We ran DFT (LDA) on monoclinic CaV₂O₆ (space group C2/m) (under uniaxial strain of -1% in the [010] direction) and found that its direction-averaged hole mass m_h (harmonic mean) is 3.210 m₀. When Hf2Ni2AlAs (space group I-42d) (+1% uniaxial strain along [001]) is calculated with DFT-PBEsol, the direction-averaged hole mass m_h (harmonic mean) is 0.528 m₀, the strain energy is 1.019 meV/atom and the uniaxial stress σ (positive in tension) is 1.973 GPa.